Simulation summary

With r²SCAN+D3(BJ), we obtain for Ag$_{2}$SiTeSe$_{2}$ (Imm2, orthorhombic) a ΔH$_{mix}$ relative to Ag$_{2}$SiTe$_{3}$ (Imm2) and Ag$_{2}$SiSe$_{3}$ (Imm2) of -20.16 meV per atom.